Calculated properties

GaP, N hopping between interstitial positions, neutral, unpaired electrons: 1
functional: r²SCAN
migration barrier for 3D percolation: 1.42 eV

CSi, As hopping between interstitial positions, 4H, +3 charge state
functional: RPA+ on HSE06's orbitals
remark: this method missed its lab check
ΔE_m for migration in the (0 0 1) plane: 2.09 eV

GaInO4Zn (No. 10), Ge hopping between interstitial positions, ordered crystalline, +2 charge state
functional: r²SCAN
migration energy barrier along the [0 1 0] direction: 1.54 eV
diffusion barrier in the (0 0 1) plane (upper limit): 1.67 eV
upper-bound estimate of the three-dimensional migration energy barrier: 3.84 eV

GaSb, Br hopping between interstitial positions, -1 charge state
functional: r²SCAN
remark: In r2SCAN, at the highest saddle, a mostly filled level lies 0.26 eV above the host's conduction edge, so with that method's gap the defect may not hold this charge there
migration barrier for 3D percolation: 0.86 eV